Simulation summary

## Ca atom inserted into amorphous LaAlO3, total charge +2, sample mean over the set of cells
r2SCAN meta-GGA results
remark: a learned potential made the glass
Bader atomic charge of Ca at the migration starting point: 1.60 e
net spin moment at the start of migration: 0.0 μ_B
nearest-neighbour distance of Ca in the initial state of migration: 2.26 Å
strain energy of the glass in the initial state of migration: 3.29 eV

## GaP [F-43m], Ni on Ga's site at the P core of the Lomer edge dislocation, Burgers vector 1/2⟨110⟩, line along ⟨110⟩, glide plane (001), core structure: 5/7 ring, one defect per 15.4 Å of line
r2SCAN meta-GGA results
remark: not checked against measurements; includes the potential of a charged line, which depends on the cell; the crystal between the cell's cores is strongly sheared
Fermi level above the bulk VBM at which the defect at the core changes between charge states -1 and -2: 0.84 eV

## amorphous In-Ga oxide (In:Ga = 1:5), O atom (bonded to 3 Ga; 3.56 Å from the defect) at an O vacancy (charge +2; the missing O was bonded to 1 In and 2 Ga; nearest metals Ga at 2.1 Å, Ga at 2.3 Å, In at 2.4 Å, Ga at 3.1 Å and Ga at 3.2 Å)
HSE06 on r²SCAN geometries results
remark: such values missed their lab check; a learned potential made the glass; includes a lasting rearrangement of the glass
oxygen-17 quadrupolar coupling C_Q: 5.92 MHz

## low quartz (silicon dioxide), Zr on the Si site next to Zr on the Si site, charge +1, spin 1/2, about C1 symmetry, nucleus: Si with 4 O at 1.59 to 1.63 Å, 3.5 Å from the atom with the most spin
HSE06 hybrid DFT results
remark: the isotropic part lacks core polarization
weakest principal silicon-29 hyperfine coupling: 2.11 MHz
median-magnitude eigenvalue of A(²⁹Si): 3.06 MHz
²⁹Si A-tensor eigenvalue of greatest magnitude: 3.43 MHz